First-principles data

rev-vdW-DF2 predicts that Zr(NMe2)4 adsorbed on bare Ni(111) (intact molecule, surface coverage 1.20 nm^-2) has a shortest bond from adsorbate Zr to surface Ni of 2.51 Å.